DFT results

When the reaction O-H* + AlMe2(OiPr) → O-AlMe2* + iPrOH (AlMe2(OiPr) = isopropoxodimethylaluminium) at a full inhibitor layer of aniline (bound by aniline + OH* → C6H6N* + H2O; 4.5 per nm²), less one molecule per cell, on a-Al2O3 (7.2 OH/nm²) (1.11 nm² periodic slab, gas held at 10 Pa) is calculated with transition-state theory on optB88-vdW//r2SCAN+rVV10 (remark: not checked against measurements; an unconfirmed saddle; one patch of a glass that a learned potential made; the slab has a lower form; with estimated vibrations), the log10 of net reaction events per site per second at 150 °C, disregarding competing reactions is -3.4, the log10 of net reaction events per site per second at 250 °C, disregarding competing reactions is -3.9 and the log10 of net reaction events per site per second at 350 °C, disregarding competing reactions is -4.2.

We ran transition-state theory on r2SCAN+rVV10 on the reaction Si(nPr)(OMe)3 → Si(nPr)(OMe)2* + OMe* (Si(nPr)(OMe)3 = trimethoxy(propyl)silane) on clean (0001) facet of Ru (1.01 nm² periodic slab, gas held at 10 Pa) (remark: this method missed its lab check on sticking probabilities; the product can fall back, so it assumes a further step that takes 1 s) and found that its log10 of net reaction events per site per second at 150 °C, disregarding competing reactions is 4.3, its log10 of net reaction events per site per second at 250 °C, disregarding competing reactions is 4.0, its log10 of net reaction events per site per second at 350 °C, disregarding competing reactions is 2.1 and its log10 of net reaction events per site per second at 450 °C, disregarding competing reactions is -0.5.

When the reaction [C2H3O2]* + MoO2Br2 → Br* + [C2H3O2]MoO2Br at a full inhibitor layer of acetic acid (bound by AcOH + OH* → C2H3O2* + H2O; 3.4 per nm²), less one molecule per cell, on a-SiO2 (4.1 OH/nm²) (1.45 nm² periodic slab, gas held at 10 Pa) is calculated with transition-state theory on r2SCAN+rVV10 (remark: not checked against measurements; one patch of a glass that a learned potential made; the slab has a lower form; with estimated vibrations), the log10 of net reaction events per site per second at 250 °C, disregarding competing reactions is -11.0, the log10 of net reaction events per site per second at 400 °C, disregarding competing reactions is -8.7 and the log10 of net reaction events per site per second at 550 °C, disregarding competing reactions is -7.2.

When the reaction N-H* + AlMe2(OiPr) → N-AlMe(OiPr)* + CH4 (AlMe2(OiPr) = isopropoxodimethylaluminium) on amorphous Si3N4 film surface with NH2 and NH site densities of 4.3 and 4.3 nm⁻², respectively (1.16 nm² periodic slab, gas held at 10 Pa) is calculated with transition-state theory on ωB97M-V//r2SCAN+rVV10 (remark: r2SCAN+rVV10 missed its lab check on sticking probabilities; its edge-sharing tetrahedra may be unusually reactive; one patch of a glass that a learned potential made; the slab has a lower form; with estimated vibrations), the log10 of net reaction events per site per second at 150 °C, disregarding competing reactions is -4.3, the log10 of net reaction events per site per second at 250 °C, disregarding competing reactions is -1.0, the log10 of net reaction events per site per second at 350 °C, disregarding competing reactions is 0.4 and the log10 of net reaction events per site per second at 450 °C, disregarding competing reactions is 0.0.

When the reaction [S]* + AlCl3 → Cl* + [S]AlCl2* at a full inhibitor layer of butanethiol (bound by BuSH → C4H9* + S* + ½ H2; 2.7 per nm²) on clean (110) facet of W (1.48 nm² periodic slab, gas held at 10 Pa) is calculated with transition-state theory on r2SCAN+rVV10 (remark: not checked against measurements; an unconfirmed saddle; the product can fall back, so it assumes a further step that takes 1 s; with estimated vibrations), the log10 of net reaction events per site per second at 150 °C, disregarding competing reactions is -12.7, the log10 of net reaction events per site per second at 250 °C, disregarding competing reactions is -10.3 and the log10 of net reaction events per site per second at 350 °C, disregarding competing reactions is -8.6.